Task: estimate the LDA result for rhombohedral WGa₃Al₃O₁₂ (R3, No. 146).
Answer: volume 9.4 Å³/atom

Q: What does PET-OMat-S (machine-learned potential) give for CsAuO2 (Cmcm)?
A: The volume is 25.8 Å³/atom.